{"formula": "27R-SiC", "sg": "R3m", "case": "uniaxially strained by -2.4% along [1-100]", "xc": "DFT (PBEsol)", "mh* (harmonic average over directions) [m₀]": 0.666, "strain-induced change in total energy [meV/atom]": 8.892, "applied uniaxial stress (σ > 0 for tension) [GPa]": -11.43, "measured": "SiC (6H, P63mc): hole mass = 1 m_e (p-type, Hall measurements)"}
{"formula": "trigonal TiZrS4", "sg": "P3m1", "case": "uniaxially strained by +0.75% along [11-20]", "xc": "WC", "remark": "doubtful: the gap is so narrow that the bands may be inverted", "mh* (harmonic average over directions) [m₀]": 0.541}